{"formula": "Zr-N cleavage by aqueous HF2⁻ etchant on surface-oxidized Zr nitride (surface cluster model Zr(OH)3-NHZr(OH)3)", "case": "3 additional explicit H₂O, etchant at 1 mol L⁻¹, path starting with binding of the new group at the metal center", "xc": "PBE0-D3(BJ)/SMD//B3LYP-D4", "remark": "this method missed its lab check; the metal has fewer neighbors than in many solids, so may react far more easily than its film; the metal may hold too few waters; ωB97M-V's barriers on metals are below measured ones; forms with a further bridge, which can be much lower, were left out", "maximum Gibbs energy rise from the reactants or any minimum to a later transition state at 25 °C [kJ/mol]": 61.3, "decadic logarithm of the Eyring–Polanyi rate per bond in s⁻¹ at 25 °C with etchant at 1 mol dm⁻³": 2.1}
{"formula": "AuAl", "sg": "P21/m", "case": "Cl_i, with one Au atom displaced from its lattice site, β = 92°", "xc": "r²SCAN + defect scattering theory", "remark": "not checked against measurements; less reliable, as a host atom has left its site; may depend on the cell's size", "average residual resistivity per at.% over crystal directions, dilute limit [μΩ cm per at.%]": 30.4, "a-axis residual resistivity per atomic percent in the dilute limit [μΩ cm per at.%]": 38.5, "dilute-limit defect resistivity per at.% for current along b [μΩ cm per at.%]": 32.8, "c-axis residual resistivity per atomic percent in the dilute limit [μΩ cm per at.%]": 19.8}
{"formula": "initially bare Al(110), then modified (added Br: 1.1 per nm²)", "case": "recoil ejection of Br from the surface, kick along the outward normal to the Br atom, which has 1 Br-Al bond to the surface and is outermost, 0.90 nm² cell at 0 K, one trajectory after a recoil of 3.392 eV, the departing fragment being the kicked atoms with any ligands that hung on them, less any that have broken away", "xc": "r²SCAN molecular dynamics", "restoring force on the departing fragment at 21.43 fs [eV/Å]": 1.80, "restoring force on the departing fragment at 40.32 fs [eV/Å]": 1.80, "restoring force on the departing fragment at 67.59 fs [eV/Å]": 1.87, "restoring force on the departing fragment at 121.31 fs [eV/Å]": -3.09, "restoring force on the departing fragment at 156.3 fs [eV/Å]": 1.55, "restoring force on the departing fragment at 210.84 fs [eV/Å]": 1.88}
{"formula": "monoclinic hafnium oxide", "case": "Sr_Hf–W_Hf, charge -2, spin 1, about C1 symmetry, nucleus: W with 7 O at 1.95 to 2.24 Å, part of the defect and with the most spin", "xc": "HSE", "remark": "transition-metal guests' couplings missed their lab check; the orbital term is left out, and may be large; the isotropic part lacks core polarization; in a test radical the isotropic part was over 25% off the all-electron value", "b(¹⁸³W) (hyperfine tensor with A∥ = a + 2b) [MHz]": 10.1}
{"formula": "clean (100) surface of germanium with p(2×2) ordering of buckled dimers", "case": "surface Ge atom (bonded to 3 Ge, and to N of the adsorbate; 0.5 Å below the adsorbate-free surface's top heavy atom; one of 2 alike) beside the adsorbed product of the step Zr(NMe2)4 → Zr(NMe2)3* + NMe2*, 0.78 nm⁻² coverage", "xc": "r²SCAN ΔSCF on r²SCAN+rVV10 geometries", "remark": "its lab check passed, but had no case like this; a 3p hole stands in for the 3d one; the product may have lower forms", "Ge 3d5/2 binding energy (referenced to the vacuum level of the adsorbate-free surface, calibrated to one measured line) [eV]": 33.93, "Ge 3d5/2 CLS relative to the substrate component [eV]": 0.13, "initial-state component of the Ge 3d5/2 binding energy shift with respect to the substrate line [eV]": -0.07, "final-state component of the Ge 3d5/2 CLS (referenced to the substrate line) [eV]": 0.20}
{"formula": "tantalum nitride (TaN)", "sg": "P-62m", "case": "Zn_N, Δμ_i ≤ 0 and vacancy E_f ≥ 0 as the only bounds on the rich limits, no limits from other compounds", "xc": "r²SCAN", "remark": "not checked against measurements; may not be converged with the cell's size", "defect formation energy of dissolved Zn, Ta-rich chemical potentials, bulk Zn reference [eV]": 5.47, "defect formation energy of dissolved Zn, N-rich chemical potentials, bulk Zn reference [eV]": 8.17}
{"formula": "wurtzite GaN", "sg": "P63mc", "case": "O on N's site next to interstitial H, net spin 1 μB at charge +1 and 0 μB at charge 0, in a metastable form at charge 0", "xc": "r²SCAN", "remark": "one charge is never the lowest (negative U); the pair isn't bound at some charges; one charge would lose its carrier to a band; such energies were too low in their lab check", "vertical photoionization energy for electron emission from charge state 0 [eV]": 0.82, "photon energy of vertical emission on hole capture at charge 0, if radiative [eV]": 1.55}
{"formula": "ordered Hf0.5Zr0.5O2", "sg": "Pc", "case": "Sr_Hf, total magnetic moment 0 μB for q = 0 and 1 μB for q = -1", "xc": "DD-r²SCAN", "remark": "one charge is never the lowest (negative U)", "(0/1-) charge transition level above the VBM [eV]": 1.54, "(0/1-) charge transition level below the CBM [eV]": 4.79}
{"formula": "bare β-Si3N4(10-10)", "case": "surface Si atom (bonded to 3 N, and to O of the adsorbate; 0.3 Å above the adsorbate-free surface's top heavy atom; one of 2 alike) beside reacted acetylacetone (enol) (split into C5H7O2 (on Si) and H (on N)), coverage 0.76 per nm²", "xc": "r²SCAN on r²SCAN+rVV10 geometries", "remark": "other products may be lower", "Bader effective charge of silicon in the ground state [e]": 3.12, "q_Bader(Si) with the core hole (hole charge included) [e]": 3.17, "CLS_max − CLS_min for Si 2p3/2 over like atoms (initial state) [eV]": 0.08}
{"formula": "reaction CHCHCCC* → CHCHC* + C2* on Al/Cu-terminated η2-CuAl(001) (axes b < c < a)", "xc": "r²SCAN+rVV10//rev-vdW-DF2", "remark": "not checked against measurements", "ΔE of reaction with adsorbates at infinite separation [eV]": 0.87}
{"formula": "gaseous RhCp(CO)(thf)", "case": "name: carbonyl(cyclopentadienyl)(tetrahydrofuran)rhodium", "xc": "binary-encounter-Bethe (BEB) theory on G0W0 levels//ωB97X-D3(BJ)", "remark": "not checked against measurements", "total electron-impact ionization cross section at 8 eV [Å²]": 0.644, "total electron-impact ionization cross section at 10 eV [Å²]": 2.14, "total electron-impact ionization cross section at 12 eV [Å²]": 3.93, "total electron-impact ionization cross section at 15 eV [Å²]": 7.60, "total electron-impact ionization cross section at 20 eV [Å²]": 14.9, "total electron-impact ionization cross section at 30 eV [Å²]": 25.6}
{"formula": "Mo(N(CH3)2)2* → Mo(N(CH3)2)* + N(CH3)2* at the Si-terminated Mo5Si3 (110) surface", "xc": "rev-vdW-DF2", "remark": "this method missed its lab check", "activation energy from the adsorbed reactant [eV]": 0.54}
{"formula": "half-monolayer (2×1) phase of O in triply coordinated sites on Mo(110)", "case": "Cl atom (bonded to 3 Mo of the surface) of reacted WCl5 (split into Cl4W (on Mo and O) and Cl (on Mo)), 0.89 nm⁻² coverage", "xc": "RPBE ΔSCF on r²SCAN+rVV10 geometries", "remark": "not checked against measurements; other products may be lower", "Cl 2p3/2 BE shift (after adding the work function of the surface without adsorbates, reference: Cl attached to H in HCl vapor) [eV]": -3.55}
{"formula": "In-Ga-O in the amorphous phase (In:Ga at. ratio 1:1)", "case": "In atom (with a share of the trapped electrons; neighbours O at 2.18, 2.22, 2.31, 2.40 and 2.51 Å; nearest metal Ga at 2.86 Å; 1.98 Å from the defect) at an O vacancy with one H 2.1 Å away (charge -1; as H on metal; the missing O was bonded to 2 In and 1 Ga; the metals nearest to the vacant site are Ga at 1.6 Å, In at 2.0 Å, In at 2.2 Å, In at 3.7 Å and Ga at 3.7 Å)", "xc": "r²SCAN", "remark": "such values missed their lab check, which had only other elements; a learned potential made the glass; it may ionize in a larger cell; metals trap two of the electrons, and in HSE06 such forms are almost never as stable as charge +1", "¹¹⁵In quadrupole coupling C_Q (eQV_zz/h) [MHz]": 295, "quadrupolar asymmetry parameter η_Q": 0.24}
{"formula": "3C-silicon carbide", "case": "B_C, total magnetic moment 1 μB for q = 0 and 0 μB for q = -1", "xc": "HISS", "configuration coordinate displacement ΔQ for the 0/-1 transition [amu^½ Å]": 0.83, "maximum displacement of any atom between the q = 0 and q = -1 geometries [Å]": 0.08}
{"formula": "hydroxylated (1-102) surface of α-Al2O3 with OH coverages of 4.1 nm⁻² (terminal) and 4.1 nm⁻² (bridging)", "case": "surface Al atom (bonded to 6 O; 1.6 Å below the adsorbate-free surface's top heavy atom) beside reacted H2S (split into SH (on Al) and H (on O)), 0.82 nm⁻² coverage", "xc": "r²SCAN on r²SCAN+rVV10 geometries", "remark": "other products may be lower", "Bader effective charge of aluminum in the ground state [e]": 2.51, "q_Bader(Al) with the core hole (hole charge included) [e]": 2.96}
{"formula": "bare Rh(111) surface", "case": "loss peak (mostly the symmetric B-F stretch of F bonded to B) in the infrared difference spectrum (after less before, reacting groups only, field normal to the surface, 20 cm-1 line width) of the step F* + BF2* → BF3 (earlier: BF3 dissociates at its bond to F), in-plane cell area of 1.0 nm²", "xc": "r²SCAN+rVV10", "remark": "such values missed their lab check in r2SCAN+rVV10; the product may have lower forms", "harmonic normal-mode frequency [cm⁻¹]": 1024}
{"formula": "Si(OEt)4 adsorbed on W(110), with half a layer of O in threefold hollows (2×1)", "case": "molecular adsorption, coverage 0.88 nm⁻²", "xc": "r²SCAN+rVV10", "E_def(surface) [eV]": 0.16, "E_def(adsorbate) [eV]": 0.40, "interaction energy between the deformed adsorbate and the deformed surface [eV]": -2.08, "change in nonlocal dispersion energy on adsorption [eV]": -1.10}
{"formula": "an extra Au atom in amorphous Ta2N", "case": "relaxed from the largest voids, mean over sites", "xc": "RPBE on r²SCAN geometries", "remark": "the same calculation in r2SCAN missed its lab check; a learned potential made the glass; other atoms move most in some hops; an estimate, as the glass settled further at some sites; some hops don't start from their lowest state; single hops understate the barrier to diffusion", "dissolution energy at the saddle point of the lowest-barrier hop, relative to bulk Au [eV]": 2.20}
{"formula": "vanadium aluminum carbide (V2AlC)", "sg": "P63/mmc", "case": "antimony diffusing interstitially", "xc": "r²SCAN", "remark": "not checked against measurements", "E_m in the (001) plane [eV]": 1.55, "upper bound on the barrier to 3D long-range migration, E_m [eV]": 7.66, "solution energy at the highest saddle point, relative to bulk Sb [eV]": 6.04, "ΔE (true interstitial − most stable form, on a host atom's site) [eV]": 1.56, "activation energy for migration as a true interstitial, with no stop on a host atom's site [eV]": 5.54}
{"formula": "gaseous Si(CH2CH3)3(CH3)", "xc": "ωB97X-D3(BJ)", "μ [D]": 0.06}
{"formula": "W substituting for Si at the Σ9 (221)[1-10] symmetric tilt grain boundary in fluorite CoSi2", "case": "most stable site, one solute atom per 1.27 nm²", "xc": "r²SCAN", "distance between the tungsten solute and its closest silicon neighbor [Å]": 2.45, "distance between the tungsten solute and its closest cobalt neighbor [Å]": 2.63, "W solute charge from Bader analysis [e]": 0.46, "W solute Voronoi volume [Å3]": 12.6}
{"formula": "a-SiO2 terminated by OH at an areal density of 4.1 nm⁻²", "case": "band of the antisymmetric deformation of SiH3 bonded to O (2 modes per cell) at the reacting site after the step O-H* + SiH3(NiPr2) → O-SiH3* + HNiPr2, in-plane cell area of 1.5 nm²", "xc": "r²SCAN+rVV10", "remark": "one small patch, and a learned potential made the glass; the product may have lower forms", "contribution of the assigned motion to the band [%]": 73}
{"formula": "cubic yttrium oxide", "case": "Ca_Y–Va_O, charge 0, spin 1/2, on the Y site with 6 O at a mean 2.28 Å, about C1 symmetry, nucleus: O with 4 Y at 2.26 to 2.33 Å, 2.3 Å from the atom with the most spin", "xc": "HSE", "oxygen-17 hyperfine interaction tensor eigenvalue closest to zero [MHz]": -6.76, "¹⁷O A-tensor eigenvalue of intermediate magnitude [MHz]": -7.06, "¹⁷O A-tensor eigenvalue of largest magnitude [MHz]": -12.5, "core-polarization contribution to the ¹⁷O isotropic hyperfine coupling constant [MHz]": 1.02}
{"formula": "F-43m BAs containing 5.7×10²⁰ cm⁻³ of Mg_B defects (1.56% of B sites)", "case": "periodically repeated neutral dopants, lattice constants fixed at the undoped r2SCAN values, no SOC", "xc": "HSE06 on r²SCAN geometries", "remark": "not checked against measurements; the mass is rough, as the band is strongly mixed", "ratio of doped to pristine band group velocity at the Fermi level, with supercell folding corrected for": 0.79}
{"formula": "Ga-Zn-O in the amorphous phase (Ga:Zn at. ratio 5:1)", "case": "O atom (bonded to 3 Ga; 2.71 Å from the defect) at an O vacancy holding one H (charge -1; as H on metal; the missing O was bonded to 3 Ga; nearest metals Ga at 1.8 Å, Ga at 1.8 Å, Ga at 1.9 Å, Zn at 3.6 Å and Ga at 3.6 Å)", "xc": "r²SCAN", "remark": "such values missed their lab check; a learned potential made the glass; metals trap two of the electrons", "C_Q(¹⁷O) [MHz]": 5.22, "quadrupolar asymmetry parameter η_Q": 0.27}
{"formula": "In-Ga-O in the amorphous phase (In:Ga at. ratio 3:1)", "case": "O atom (bonded to 3 In; 2.44 Å from the defect) at interstitial H (charge +1; as a hydroxyl; nearest metals Ga at 2.4 Å, In at 2.6 Å, In at 2.7 Å, In at 3.4 Å and In at 3.6 Å)", "xc": "r²SCAN", "remark": "such values missed their lab check; a learned potential made the glass", "C_Q(¹⁷O) [MHz]": 4.47, "quadrupolar asymmetry parameter η_Q": 0.36}
{"formula": "silicon (Si)", "case": "Rh_i, charge +1, spin 1, about Td symmetry, nucleus: Si with 4 Si at 2.36 Å, 6.08 Å from the atom with the most spin, mean of 24 alike", "xc": "DD-PBE0 on HSE06 geometries", "site spin magnetisation (Voronoi-cell integration) [electrons]": 0.006}
{"formula": "the reaction SiH2Cl2* → SiH2Cl* + Cl* on Ni/Si-terminated NiSi(111) precovered with 1.7 CH2CHCH2 per nm²", "case": "1.16 nm² cell", "xc": "rev-vdW-DF2", "remark": "this method missed its lab check on clean surfaces' barriers; the saddle is mainly another motion than the bond's breaking", "activation energy from the adsorbed reactant [eV]": 0.06, "activation barrier for the back reaction starting from separately adsorbed products [eV]": 1.47}
{"formula": "amorphous Ga2O3", "case": "Ga atom (bonded to 4 O at 1.82 to 1.86 Å) (the higher in coupling of 2 such), defect-free, quenched sample 6", "xc": "LAK on r²SCAN geometries", "remark": "such values missed their lab check; a learned potential made the glass", "⁷¹Ga NMR quadrupolar coupling parameter C_Q [MHz]": -10.0}
{"formula": "zircon-type hafnium silicate", "case": "Si_Hf–Va_O, charge-state-specific ground-state geometry", "xc": "HSE", "remark": "the supercell may bias an open shell's anisotropy; not checked against measurements", "(0/-1) charge transition level above the VBM at -1.5% hydrostatic volume change [eV]": 4.983, "(0/-1) charge transition level above the VBM at +1.5% hydrostatic volume change [eV]": 4.647, "(0/-1) charge transition level above the VBM at -1% strain under uniaxial stress along [100], most favorable defect orientation [eV]": 4.977, "(0/-1) charge transition level above the VBM at +1% strain under uniaxial stress along [100], most favorable defect orientation [eV]": 4.751}
{"formula": "slab model of the orthorhombic Pca21 HfO2 (001) surface (free-standing, 6 cation layers)", "case": "polarization along c, 1×2 cell, OH⁻-capped positive face and H⁺-capped negative face with 2 of each per cell, 1 Nb replacing Hf and 1 N replacing O per 52 Å² cell, dopants in the outermost cation layer of the H⁺-capped face", "xc": "one-shot HSE06 on r²SCAN+rVV10 orbitals and geometries", "remark": "not checked against measurements", "Nb substitution energy, monoclinic NbON consumed and monoclinic HfO2 produced [eV per Nb]": -0.764}